* LiPdCu₆ (space group No. 129), 2/2 superlattice: DFT-PBEsol calculated bandgap 0.00 eV